Computed values

formula  symmetry  functional  density ρ [g/cm^3]  energy of cohesion [eV per atom]  density of states at the Fermi level [per eV per atom]
Cs₂Ag₂MnTe₄  I-4m2, tetragonal  r²SCAN+rVV10  5.80  3.07  0.20